Computed values

amorphous SiO2 with 4.1 OH per nm², reaction O-H* + HfCp(OMe)3 → O-Hf(C5H5)(OMe)2* + MeOH (HfCp(OMe)3 = (cyclopentadienyl)trimethoxohafnium), 1.45 nm² cell
functional: r2SCAN+rVV10
remark: one patch of a glass that a learned potential made; the slab has a lower form
dTS(H–O) of the bond formed in the reaction: 1.33 Å
dTS(Hf–O) of the bond formed in the reaction: 2.29 Å
O–H separation at the saddle point for the bond that breaks: 1.10 Å
Hf–O separation at the saddle point for the bond that breaks: 2.09 Å
lower bound on the imaginary frequency of the transition state: 150 1/cm
ΔE_ZPE of the transition state with respect to the isolated reactants: 0.02 eV

amorphous phase of InGaZnO₄ (270 K/ps quench), In atom (bonded to 6 O at 2.05 to 2.54 Å), melt-quench model no. 4, without defects
functional: r2SCAN with semicore states
remark: such values missed their lab check, which had only other elements; a learned potential made the glass
C_Q(¹¹⁵In): 138 MHz

an adlayer of dmap on Cu(111), 1.41 nm² cell, dmap: 1-dimethylamino-2-propoxide
functional: RPBE//rev-vdW-DF2
remark: not checked against measurements
mean energy of formation per adspecies at a surface density of 0.7 nm⁻², relative to CH₄, H₂O, NH₃ and H₂ gases: 6.32 eV
mean energy of formation per adspecies at a surface density of 1.4 nm⁻², relative to CH₄, H₂O, NH₃ and H₂ gases: 6.44 eV
mean energy of formation per adspecies at a surface density of 2.1 nm⁻², relative to CH₄, H₂O, NH₃ and H₂ gases: 6.63 eV
mean energy of formation per adspecies at a surface density of 2.8 nm⁻², relative to CH₄, H₂O, NH₃ and H₂ gases: 6.72 eV
mean energy of formation per adspecies at a surface density of 4.3 nm⁻², relative to CH₄, H₂O, NH₃ and H₂ gases: 7.16 eV
mean energy of formation per adspecies at a surface density of 5.0 nm⁻², relative to CH₄, H₂O, NH₃ and H₂ gases: 7.64 eV

reaction Ru(EtCp)(dmpd)(g) + 6 HCHO(g) → Ru(s) + 7 C2H2(g) + 6 CO(g) + 9 H2(g), dmpd: 2,4-dimethylpentadienyl
functional: r2SCAN+rVV10//rev-vdW-DF2
remark: this method missed its lab check, putting depositions too far uphill
ΔEel for the reaction: 21.34 eV
ΔG at 200 °C with each gas at 1 bar: 8.74 eV
ΔG at 300 °C with each gas at 1 bar: 6.59 eV
ΔG at 400 °C with each gas at 1 bar: 4.42 eV

initially bare Pd(110), after adsorbing 9.3 Cl per nm², reaction HCl(g) → Cl(surface) + 1/2 H2(g), 0.86 nm² cell
functional: rev-vdW-DF2//r2SCAN+rVV10
remark: r2SCAN+rVV10 missed its lab check; a rebuilt layer, which a real surface needn't reach; its electronic state is in doubt; r2SCAN+rVV10's magnetism here may be an artefact
integral reaction energy at this coverage, averaged from zero coverage: -0.67 eV

alpha-alumina, As interstitial
functional: HSE06
remark: a lower state may be missing; the guest may have taken a host atom's site; this method missed its lab check
most positive stable charge state: 5 e
lower end of the stable charge-state range: -3 e

DEA reaction of an isolated Pb(OH) molecule yielding Pb⁻ and neutral OH
functional: r2SCAN-D4//ωB97X-D3(BJ)
remark: not checked against measurements
thermodynamic threshold energy at 0 K: 2.18 eV

a-InZnO (In:Zn = 1:5), In atom (neighbours O at 2.06, 2.13, 2.18, 2.18 and 2.19 Å; nearest metal Zn at 2.94 Å; 4.95 Å from the defect) at an O vacancy (charge +1; the missing O was bonded to 1 In and 3 Zn; nearest metals Zn at 1.3 Å, Zn at 1.7 Å, Zn at 2.3 Å, In at 2.6 Å and Zn at 3.3 Å)
functional: LAK on r2SCAN geometries
remark: not checked against measurements; a learned potential made the glass; it may ionize in a larger cell; the isotropic part lacks core polarization; this form is never the stable one in HSE06
¹¹⁵In Fermi contact hyperfine coupling: 80.0 MHz
smallest-magnitude principal value of the ¹¹⁵In hyperfine tensor: 77.0 MHz
¹¹⁵In HFCC (intermediate-magnitude principal component): 78.0 MHz
¹¹⁵In hyperfine interaction along the principal axis of strongest coupling: 86.0 MHz

Mg,Ta-codoped polar orthorhombic ZrO₂ (Pca2₁) with 3.12% Mg and 6.25% Ta on the cation sites, σ = 0, Zr₂₉Ta₂MgO₆₄ SQS (one configuration), monodomain, direction 1 = longest axis, direction 3 = +P defined from the fluorite structure
functional: r2SCAN+rVV10
remark: not checked against measurements
elastic constant C44: 86 GPa
elastic constant C55: 86 GPa
elastic constant C66: 122 GPa

otherwise H-covered Si(001)-2×1 with rebonded SB steps, reaction Si2H6(g) → Si2H5* + H* (dissociative adsorption) at two neighbouring rebonded atoms at a step's foot (bare Ge and bare Ge), 4.73 nm² cell
functional: r2SCAN+rVV10
remark: this method missed its lab check on barriers
barrier height referenced to the adsorbed state: 0.07 eV
transition-state energy relative to the separated reactants: -0.37 eV
reverse activation barrier Ea(rev): 1.72 eV
overall energy barrier (largest rise from any state to a later one): 0.07 eV

AlN(0001), with NH2 on three in four of the top Al atoms and NH3 on the rest, carrying the product of Ru(tmm)(CO)3 → Ru(tmm)(CO)2* + CO, reaction Ru(tmm)(CO)2* + H2 → Ru(tmm)(CO)(H2)* + CO, in-plane cell area 1.00 nm², pressure of the gas 10 Pa
functional: transition-state theory on rev-vdW-DF2//r2SCAN+rVV10
remark: not checked against measurements; the adsorbed and transition states count from slightly different forms of the surface; the polar slab has an unscreened field; the precursor's own reaction is doubtful; the reference surface relaxed to a lower form; with estimated vibrations
log k (base 10, k in s⁻¹) for the surface reaction from the adsorbed state at 250 °C: -9.4

baddeleyite-type hafnium oxide, substitutional As on the O site, Wyckoff position 4e, coordinated by 3 Hf and 1 O at an average distance of 2.19 Å
functional: r2SCAN
nearest-neighbour As–O distance, charge state +5: 1.79 Å
displacement of As from the lattice site in charge state +5: 1.89 Å
nearest-neighbour As–O distance, charge state +3: 1.84 Å
displacement of As from the lattice site in charge state +3: 1.32 Å
nearest-neighbour As–O distance, charge state +2: 1.95 Å
displacement of As from the lattice site in charge state +2: 1.52 Å

solid Ir(C6H8)(C5H4Me) (C6H8 has SMILES C1=CCCC=C1), molecular crystal, space group P21/c, Z = 4 in the primitive cell
functional: PBE0-D4//rev-vdW-DF2
remark: the same calculation in rev-vdW-DF2 missed its lab check on differences between like compounds; melting and decomposition are ignored; this method overstates metal-organics' vapor pressures, on average over tenfold
decimal logarithm of the saturated vapour pressure in Pa at 25 °C: 1.0
decimal logarithm of the saturated vapour pressure in Pa at 75 °C: 3.2
decimal logarithm of the saturated vapour pressure in Pa at 125 °C: 4.9
subl. temp. (VP = 1 mmHg): 322 K

the gas-phase dissociation NHSiMe3 → SiMe3 + NH, parent molecule: trimethylsilylaminyl radical
functional: r2SCAN-D4//ωB97X-D3(BJ)
remark: not checked against measurements
0 K bond dissociation energy: 3.84 eV

rutile tin dioxide, substitutional Ge on the Sn site
functional: DD-RSH-CAM
emission FWHM at 300 K for electron capture in charge state +1: 0.73 eV

diamond cubic Si (space group Fd-3m), Ag on Si's site next to interstitial H, charge -1, spin 1/2, about Cs symmetry, nucleus: Si with 4 Si at 2.36 to 2.37 Å, 2.36 Å from the atom with the most spin, mean of 2 alike
functional: HSE06
remark: not fully relaxed
local spin population from Voronoi analysis: 0.041 electrons
integrated s spin density inside the atomic PAW sphere: 0.002 electrons
local p-channel spin population (PAW-sphere projection): 0.009 electrons
d-projected spin magnetization within the atom's PAW sphere: 0.004 electrons

4H-SiC (space group P63mc), Ti on Si's site next to a vacancy of Si, 4H polytype, charge -3, spin 1/2, on the hexagonal site of Si and the quasi-cubic site of Si, about C1 symmetry, nucleus: C with 3 Si at 1.80 to 1.82 Å, 3.37 Å from the atom with the most spin
functional: HSE06
remark: rough, as it's sensitive to the k-mesh
¹³C isotropic hyperfine parameter a_iso: 14.6 MHz
¹³C anisotropic hyperfine parameter b (A∥ = a + 2b): 5.78 MHz

reaction of HF with Si(CH₃)(NH₂)₂–NHSiH₃ (model compound for SiCN) that cleaves the Si–N linkage in aqueous solution, with 3 extra explicit water molecules and 1 M etchant, via an associative route
functional: ωB97M-V/SMD//B3LYP-D4
remark: this method missed its lab check
electronic energy of the adduct (third intermediate) referenced to the infinitely separated reactants: -121.6 kJ mol⁻¹
electronic energy of the fourth transition state relative to the separated reactants (Si-F forms): -80.9 kJ/mol
electronic energy of INT4 (adduct) relative to the separated reactants: -116.1 kJ mol⁻¹
electronic energy of the fifth transition state relative to the separated reactants (H transfer): -78.0 kJ/mol
ΔEel(INT5, adduct) vs. separated reactants: -85.8 kJ mol⁻¹
electronic energy of the sixth transition state relative to the separated reactants (H transfer): -75.9 kJ/mol

surface decomposition of SiCl₂F₂* to SiClF₂* + Cl* on the Si termination of TaSi₂(101̄2)
functional: rev-vdW-DF2
remark: not checked against measurements
reaction energy at infinite separation of the adsorbed species: -0.93 eV

gaseous SnF4(PMe3), name: tetrafluoro(trimethylphosphine)tin
functional: ωB97M-V//ωB97X-D3(BJ)
P 3p contribution to the orbital from which the electron is removed in vertical ionisation: 40 %
F 2p contribution to the orbital from which the electron is removed in vertical ionisation: 28 %
C 2p contribution to the orbital from which the electron is removed in vertical ionisation: 9 %
H 1s contribution to the orbital from which the electron is removed in vertical ionisation: 8 %
P 3s contribution to the orbital from which the electron is removed in vertical ionisation: 4 %
RMS radius of the vertically ionized orbital: 2.0 Å

amorphous indium gallium zinc oxide with an atomic ratio of In:Ga:Zn = 1:1:2, In atom (bonded to 5 O; 3.90 Å from the defect) at interstitial H (charge -1; as H on metal; nearest metals Zn at 1.7 Å, Zn at 1.7 Å, Zn at 2.7 Å, In at 2.9 Å and Zn at 3.0 Å)
functional: LAK on r2SCAN geometries
remark: such values missed their lab check, which had only other elements; a learned potential made the glass; usually not the lowest form at this charge
C_Q(¹¹⁵In): 219 MHz

formation of CH₂* and an adsorbed oxygen atom from HCHO* on silicon-terminated C49-type TiSi₂(021) (Miller indices for a < c < b)
functional: RPBE//rev-vdW-DF2
ETS relative to the gas-phase reactant: -0.46 eV

elementary step WOCl₂* + * → WCl₂* + O* on tetragonal WSi₂(112) with Si termination
functional: rev-vdW-DF2
remark: this method missed its lab check
activation barrier relative to the adsorbed reactant: 0.58 eV

single Ga atom inserted into an amorphous SiN:H network with 20 at.% H, q = +2, EF = Eg/2 above the VBM, average of the lowest-energy sites of all cells
functional: DD-PBE0 on r2SCAN geometries
remark: not checked against measurements; the glass is a bond-switching model; charge or spin leaves the guest in some cells; the guest binds to a flaw of the glass in some cells
solution energy relative to an isolated Ga atom: 0.28 eV

gaseous SiCl(OEt), name: chloro(ethoxo)silicon
functional: ωB97M-V//ωB97X-D3(BJ)
cation energy change on optimisation from the neutral molecule's geometry: -0.66 eV

molybdenum (Mo) (space group Im3̄m), N adatom on the (110) surface, unreconstructed vicinal (5 4 1̄) face with terraces 11.5 Å across, ledges along [11̄1] decorated with one N per 8.1 Å, each binding to 2 edge-row Mo and 1 terrace Mo
functional: PBEsol
remark: converged only to about 0.04 eV
work-function shift Δφ with respect to the clean surface: 0.18 eV

diamond-cubic germanium (space group Fd3̄m), Ru at a substitutional site, neutral charge state, defect density 1×10²⁰ cm⁻³
functional: r2SCAN + T-matrix and Boltzmann transport
remark: this method missed its lab check
relative reduction in κph (300 K): 19 %
1/κ_defective − 1/κ_pristine at 300 K: 3.9 m K/kW

adsorbate-free α-MoO₃(010), ligand transfer O* + Htfac → O-H* + tfac* (tfac = trifluoroacetylacetonate), which hands tfac to a top Mo atom (originally bonded to 6 O), surface area of 1.29 nm² per cell
functional: rev-vdW-DF2//r2SCAN+rVV10
remark: not checked against measurements; the slab may be too thin
adsorption energy of the unreacted molecule (negative = exothermic): -0.31 eV
E(product) − E(separated reactants): 0.37 eV

lutetium monosilicide (LuSi) (space group Cmcm), Si vacancy
functional: r2SCAN
remark: this method missed its lab check on diffusion in compounds
c-axis migration barrier: 0.86 eV
activation energy for diffusion along c (formation + migration), stoichiometric crystal at 300 °C: 2.97 eV

P substituting for Co at the coincidence interface of Si-terminated CoSi2(111) with Si-terminated 3C-SiC(111), substituting at the Co site of greatest compression, areal density one solute per 1.10 nm², 9:13 cell matching, rotation angle 13.9°, SiC in-plane strains of 1.5% and 1.5%
functional: r2SCAN
remark: not checked against measurements; an idealized interface, with no sites tried inside the SiC
energy of the segregated solute minus that of the solute on a substitutional site in bulk CoSi₂: 0.37 eV

gaseous NiF(dmap), name: (1-dimethylamino-2-propoxo)fluoronickel
functional: PBE0-D3(BJ)//ωB97X-D3(BJ)
remark: not checked against measurements; the double hybrid and the other functionals disagree
electron affinity (vertical): 0.40 eV

step Ti(C₂H₅)F₃* + H* → TiF₃* + C₂H₆* on the Al-terminated γ-TiAl(110) surface
functional: harmonic transition-state theory on r2SCAN+rVV10//rev-vdW-DF2
remark: the same calculation in rev-vdW-DF2 missed its lab check on barriers; the energy of spin polarization is rev-vdW-DF2's; a much lower path may exist; the slab's lower magnetic state isn't used
log10 kb (s⁻¹ per site, unit coverages) at 300 °C: 6.3